Computed values

CuTaAl6 (P4/mmm), in the TiTaAl6 lattice by MS-PBEl => density of states N(E) averaged over approximately E_F ± 0.2 eV 0.523 states/eV per atom
RhAlCl6 (C2) by vdW-DF3-opt2 (remark: doubtful: it includes the strain energy of another functional's geometry) => formation energy -1.3 eV per atom
HfTaSe2Te2 (P2/m) by rVV10 => V/N 27 Å³/atom
VMn3Ge2C2 (P3m1) by DFT-r2SCAN => formation energy -0.2 eV per atom